Calculated properties

Crystal  Space group  Method  Result
Y4PSe2S  P2/m  r2SCAN  minimum Y–P interatomic distance 2.73 Å; minimum Y–S interatomic distance 2.77 Å; minimum Y–Se interatomic distance 2.92 Å
Sr2Rh2Zn3  C2/m  r2SCAN  minimum Rh–Zn interatomic distance 2.56 Å; minimum Sr–Rh interatomic distance 3.03 Å
yttrium iridium germanide (Y3Ir2Ge3)  Cmcm  r2SCAN  minimum Ir–Ge interatomic distance 2.48 Å; minimum Y–Ir interatomic distance 2.99 Å; minimum Y–Ge interatomic distance 3.00 Å
Sr-Pt-Au compound Sr6PtAu5  Cmmm  r2SCAN  minimum Sr–Pt interatomic distance 3.22 Å; minimum Sr–Au interatomic distance 3.24 Å
sodium calcium thorium selenide (Na2CaThSe4)  P2/m  r2SCAN+rVV10  minimum Th–Se interatomic distance 2.87 Å; minimum Ca–Se interatomic distance 2.95 Å; minimum Na–Se interatomic distance 2.98 Å
potassium uranium plutonium selenide (K2UPuSe4)  P2/m  r2SCAN+rVV10  minimum U–Se interatomic distance 2.94 Å; minimum Pu–Se interatomic distance 2.95 Å; minimum K–Se interatomic distance 3.29 Å
Ti-Ru-Sn compound Ti5Ru6Sn  Immm  r2SCAN  minimum Ti–Ru interatomic distance 2.64 Å; minimum Ru–Sn interatomic distance 2.71 Å
potassium strontium tin phosphide (K4Sr2SnP4)  Cc  r2SCAN+rVV10  minimum Sn–P interatomic distance 2.51 Å; minimum Sr–P interatomic distance 3.07 Å; minimum K–P interatomic distance 3.13 Å
Y8As3PS4  R-3m  r2SCAN  minimum Y–P interatomic distance 2.79 Å; minimum Y–S interatomic distance 2.83 Å; minimum Y–As interatomic distance 2.84 Å
Ti3VC4  I4/mmm  r2SCAN  minimum V–C interatomic distance 2.12 Å; minimum Ti–C interatomic distance 2.14 Å
iron silicide (Fe3Si4)  C2/m  r2SCAN  minimum Fe–Si interatomic distance 2.34 Å; minimum Si–Si interatomic distance 2.37 Å
Rh-Zn-Ga compound RhZnGa4  I4/mcm  r2SCAN  minimum Rh–Zn interatomic distance 2.47 Å; minimum Rh–Ga interatomic distance 2.62 Å
Mn-Co-Ir compound Mn6Co5Ir  Immm  r2SCAN  minimum Mn–Co interatomic distance 2.45 Å; minimum Mn–Ir interatomic distance 2.53 Å
thallium bismuth cadmium oxide (TlBiCd2O6)  P21/c  r2SCAN  minimum Bi–O interatomic distance 2.10 Å; minimum Tl–O interatomic distance 2.17 Å; minimum Cd–O interatomic distance 2.24 Å
RuAuAl2  Cmmm  r2SCAN  minimum Au–Al interatomic distance 2.66 Å; minimum Ru–Al interatomic distance 2.66 Å
Ti6Ge2As  P-62m  r2SCAN  minimum Ti–As interatomic distance 2.51 Å; minimum Ti–Ge interatomic distance 2.59 Å
Ra6Se5S  C2/m  r2SCAN+rVV10  minimum Ra–S interatomic distance 3.33 Å; minimum Ra–Se interatomic distance 3.38 Å
barium strontium gold antimonide (BaSrAuSb)  F-43m  r2SCAN+rVV10  minimum Ba–Au interatomic distance 3.48 Å; minimum Ba–Sb interatomic distance 3.48 Å; minimum Sr–Au interatomic distance 3.48 Å
calcium nickel germanide (Ca3Ni2Ge7)  Cmmm  r2SCAN  minimum Ni–Ge interatomic distance 2.33 Å; minimum Ca–Ge interatomic distance 2.98 Å
scandium magnesium antimonide (Sc5MgSb6)  C2/m  r2SCAN+rVV10  minimum Sc–Sb interatomic distance 2.92 Å; minimum Mg–Sb interatomic distance 2.96 Å
Cs5RbBi2  P-6m2  r2SCAN+rVV10  minimum Cs–Bi interatomic distance 3.79 Å; minimum Rb–Bi interatomic distance 3.79 Å; minimum Cs–Cs interatomic distance 3.91 Å
KGaOS  Pmc21  r2SCAN  minimum Ga–O interatomic distance 1.84 Å; minimum Ga–S interatomic distance 2.31 Å; minimum K–O interatomic distance 2.68 Å
potassium copper americium sulfide (K2Cu4Am4S9)  C2/m  r2SCAN  minimum Cu–S interatomic distance 2.32 Å; minimum Am–S interatomic distance 2.69 Å; minimum K–S interatomic distance 3.19 Å
ZrNbIr6  P4/mmm  r2SCAN  minimum Ir–Ir interatomic distance 2.74 Å; minimum Nb–Ir interatomic distance 2.74 Å; minimum Zr–Ir interatomic distance 2.78 Å